{"formula": "Si vacancy with added H near the interface of nitrided SiO2 on 4H-SiC(11-20)", "case": "2.2 Å deep in the 4H-SiC, measured from interface 1", "xc": "HSE06", "remark": "one site in one model; the passivant doesn't stay bonded at the defect; the defect moves or rebonds away from this site; includes a wider rearrangement of the stack; its depth differs with its charge; a broken-symmetry spin state; this method missed its lab check", "transition level above valence band of 4H-SiC (+2/0) [eV]": 0.94}